[scalar-relativistic r²SCAN] Cl–Au pair (neutral atoms, isolated), spin-polarized (unrestricted), lowest state found: Nα − Nβ at R = 0.3 Å = 0.00, Nα − Nβ at R = 0.35 Å = 0.00, Nα − Nβ at R = 0.4 Å = 0.00, Nα − Nβ at R = 0.45 Å = 0.00, Nα − Nβ at R = 0.5 Å = 0.00, Nα − Nβ at R = 0.6 Å = 0.00
[scalar-relativistic ωB97M-V] an isolated pair of neutral Ca and Ta atoms, lowest electronic state found, spin-unrestricted (remark: unlike r2SCAN's): Nα − Nβ at R = 1.8 Å = 1
[scalar-relativistic r²SCAN] Br–Pt pair (neutral atoms, isolated), spin-polarized (unrestricted), lowest state found: Nα − Nβ at R = 0.35 Å = 1, Nα − Nβ at R = 0.4 Å = 1, Nα − Nβ at R = 0.45 Å = 1, Nα − Nβ at R = 0.5 Å = 1, Nα − Nβ at R = 0.6 Å = 1, Nα − Nβ at R = 0.7 Å = 1
[scalar-relativistic ωB97M-V] an isolated pair of neutral Li and Sr atoms, lowest electronic state found, spin-unrestricted (remark: unlike r2SCAN's): Nα − Nβ at R = 1.3 Å = 1, Nα − Nβ at R = 1.4 Å = 1, Nα − Nβ at R = 1.5 Å = 1, Nα − Nβ at R = 1.6 Å = 1
[scalar-relativistic r²SCAN] an isolated pair of neutral Rh and Hf atoms, lowest electronic state found, spin-unrestricted: Nα − Nβ at R = 0.8 Å = 3, Nα − Nβ at R = 1 Å = 1, Nα − Nβ at R = 1.1 Å = 1, Nα − Nβ at R = 1.3 Å = 1, Nα − Nβ at R = 1.4 Å = 1, Nα − Nβ at R = 1.5 Å = 1
[scalar-relativistic r²SCAN] an isolated pair of neutral H and Te atoms, lowest electronic state found, spin-unrestricted: Nα − Nβ at R = 0.6 Å = 1, Nα − Nβ at R = 0.7 Å = 1, Nα − Nβ at R = 0.8 Å = 1, Nα − Nβ at R = 0.9 Å = 1, Nα − Nβ at R = 1 Å = 1, Nα − Nβ at R = 1.1 Å = 1
[scalar-relativistic CCSD(T)] Ne–Ti pair (neutral atoms, isolated), spin-polarized (unrestricted), lowest state found (remark: unlike r2SCAN's): Nα − Nβ at R = 2.6 Å = 2, Nα − Nβ at R = 2.8 Å = 2
[scalar-relativistic r²SCAN] Zn–Ba pair (neutral atoms, isolated), spin-polarized (unrestricted), lowest state found (remark: spin-contaminated, so the true ground state's may differ): Nα − Nβ at R = 0.3 Å = 0.00, Nα − Nβ at R = 0.35 Å = 0.00, Nα − Nβ at R = 0.4 Å = 0.00
[scalar-relativistic ωB97M-V] Mg–Zr pair (neutral atoms, isolated), spin-polarized (unrestricted), lowest state found (remark: unlike r2SCAN's): Nα − Nβ at R = 1 Å = 0.00, Nα − Nβ at R = 1.4 Å = 0.00, Nα − Nβ at R = 1.5 Å = 0.00, Nα − Nβ at R = 1.8 Å = 0.00
[scalar-relativistic r²SCAN] an isolated pair of neutral Ga and Y atoms, lowest electronic state found, spin-unrestricted: Nα − Nβ at R = 2.2 Å = 4
[scalar-relativistic ωB97M-V] an isolated pair of neutral Co and Hf atoms, lowest electronic state found, spin-unrestricted (remark: unlike r2SCAN's): Nα − Nβ at R = 0.4 Å = 3
[scalar-relativistic MP2] an isolated pair of neutral H and W atoms, lowest electronic state found, spin-unrestricted (remark: unlike r2SCAN's): Nα − Nβ at R = 0.6 Å = 3, Nα − Nβ at R = 0.7 Å = 3, Nα − Nβ at R = 0.8 Å = 3
[scalar-relativistic r²SCAN] He–Br pair (neutral atoms, isolated), spin-polarized (unrestricted), lowest state found: Nα − Nβ at R = 1.3 Å = 1, Nα − Nβ at R = 1.4 Å = 1, Nα − Nβ at R = 1.5 Å = 1, Nα − Nβ at R = 1.6 Å = 1, Nα − Nβ at R = 1.8 Å = 1, Nα − Nβ at R = 2 Å = 1
[scalar-relativistic r²SCAN] Si–Sb pair (neutral atoms, isolated), spin-polarized (unrestricted), lowest state found: Nα − Nβ at R = 0.7 Å = 1, Nα − Nβ at R = 0.8 Å = 1, Nα − Nβ at R = 0.9 Å = 1, Nα − Nβ at R = 1 Å = 1, Nα − Nβ at R = 1.1 Å = 1, Nα − Nβ at R = 1.2 Å = 1
[scalar-relativistic MP2] an isolated pair of neutral Tc and Ta atoms, lowest electronic state found, spin-unrestricted (remark: less sure, as one determinant describes the pair poorly; unlike r2SCAN's): Nα − Nβ at R = 2 Å = 2
[scalar-relativistic PBE0] Cu–Pb pair (neutral atoms, isolated), spin-polarized (unrestricted), lowest state found (remark: unlike r2SCAN's): Nα − Nβ at R = 1.6 Å = 3
[scalar-relativistic Hartree-Fock] Cl–Ca pair (neutral atoms, isolated), spin-polarized (unrestricted), lowest state found (remark: unlike r2SCAN's): Nα − Nβ at R = 0.25 Å = 3, Nα − Nβ at R = 0.4 Å = 3, Nα − Nβ at R = 0.45 Å = 3, Nα − Nβ at R = 0.5 Å = 3, Nα − Nβ at R = 0.7 Å = 5, Nα − Nβ at R = 1.1 Å = 3
[scalar-relativistic r²SCAN] an isolated pair of neutral He and Al atoms, lowest electronic state found, spin-unrestricted: Nα − Nβ at R = 0.6 Å = 1, Nα − Nβ at R = 0.7 Å = 1, Nα − Nβ at R = 0.8 Å = 1, Nα − Nβ at R = 0.9 Å = 1, Nα − Nβ at R = 1 Å = 1, Nα − Nβ at R = 1.1 Å = 1
[scalar-relativistic r²SCAN] Si–Cl pair (neutral atoms, isolated), spin-polarized (unrestricted), lowest state found: Nα − Nβ at R = 0.9 Å = 1, Nα − Nβ at R = 1 Å = 1, Nα − Nβ at R = 1.1 Å = 1, Nα − Nβ at R = 1.2 Å = 1, Nα − Nβ at R = 1.3 Å = 1, Nα − Nβ at R = 1.4 Å = 1
[scalar-relativistic r²SCAN] Sb–Cs pair (neutral atoms, isolated), spin-polarized (unrestricted), lowest state found: Nα − Nβ at R = 0.35 Å = 0.00, Nα − Nβ at R = 0.45 Å = 0.00, Nα − Nβ at R = 0.5 Å = 0.00, Nα − Nβ at R = 0.7 Å = 2, Nα − Nβ at R = 0.8 Å = 4, Nα − Nβ at R = 1 Å = 0.00
[scalar-relativistic r²SCAN] isolated neutral Al atom, spin-polarized, lowest-energy state found: net number of unpaired spins = 1, highest occupied orbital energy = -3.33 eV
[scalar-relativistic ωB97M-V] an isolated pair of neutral N and Bi atoms, lowest electronic state found, spin-unrestricted (remark: unlike r2SCAN's): Nα − Nβ at R = 0.45 Å = 0.00, Nα − Nβ at R = 0.5 Å = 0.00
[scalar-relativistic r²SCAN] Br–Tc pair (neutral atoms, isolated), spin-polarized (unrestricted), lowest state found: Nα − Nβ at R = 0.3 Å = 2, Nα − Nβ at R = 0.35 Å = 0.00, Nα − Nβ at R = 0.4 Å = 0.00, Nα − Nβ at R = 0.45 Å = 0.00, Nα − Nβ at R = 0.5 Å = 2, Nα − Nβ at R = 0.6 Å = 2
[scalar-relativistic r²SCAN] Se–La pair (neutral atoms, isolated), spin-polarized (unrestricted), lowest state found: Nα − Nβ at R = 0.3 Å = 1, Nα − Nβ at R = 0.35 Å = 1, Nα − Nβ at R = 0.4 Å = 1, Nα − Nβ at R = 0.45 Å = 1, Nα − Nβ at R = 0.5 Å = 1, Nα − Nβ at R = 0.6 Å = 5
[scalar-relativistic r²SCAN] Li–O pair (neutral atoms, isolated), spin-polarized (unrestricted), lowest state found: Nα − Nβ at R = 1.2 Å = 1, Nα − Nβ at R = 1.3 Å = 1
[scalar-relativistic r²SCAN] Au–Tl pair (neutral atoms, isolated), spin-polarized (unrestricted), lowest state found: Nα − Nβ at R = 1.1 Å = 2, Nα − Nβ at R = 1.2 Å = 2, Nα − Nβ at R = 1.3 Å = 2, Nα − Nβ at R = 1.4 Å = 2, Nα − Nβ at R = 1.5 Å = 2, Nα − Nβ at R = 1.6 Å = 0.00
[scalar-relativistic r²SCAN] Be–W pair (neutral atoms, isolated), spin-polarized (unrestricted), lowest state found (remark: spin-contaminated, so the true ground state's may differ): Nα − Nβ at R = 0.25 Å = 0.00, Nα − Nβ at R = 0.3 Å = 0.00, Nα − Nβ at R = 0.35 Å = 0.00
[scalar-relativistic LDA] O–Ne pair (neutral atoms, isolated), spin-polarized (unrestricted), lowest state found (remark: unlike r2SCAN's): Nα − Nβ at R = 0.45 Å = 2, Nα − Nβ at R = 1.5 Å = 0.00
[scalar-relativistic r²SCAN] Li–Ne pair (neutral atoms, isolated), spin-polarized (unrestricted), lowest state found: Nα − Nβ at R = 2 Å = 1, Nα − Nβ at R = 2.2 Å = 1, Nα − Nβ at R = 2.4 Å = 1, Nα − Nβ at R = 2.6 Å = 1, Nα − Nβ at R = 2.8 Å = 1
[scalar-relativistic CCSD(T)] Mn–Nb pair (neutral atoms, isolated), spin-polarized (unrestricted), lowest state found (remark: unlike r2SCAN's): Nα − Nβ at R = 0.4 Å = 0.00
[scalar-relativistic r²SCAN] an isolated pair of neutral Pd and Cs atoms, lowest electronic state found, spin-unrestricted: Nα − Nβ at R = 0.8 Å = 3, Nα − Nβ at R = 0.9 Å = 1, Nα − Nβ at R = 1 Å = 1, Nα − Nβ at R = 1.1 Å = 1, Nα − Nβ at R = 1.2 Å = 1, Nα − Nβ at R = 1.3 Å = 1
[scalar-relativistic PBE0] Sn–Pt pair (neutral atoms, isolated), spin-polarized (unrestricted), lowest state found (remark: unlike r2SCAN's): Nα − Nβ at R = 0.6 Å = 2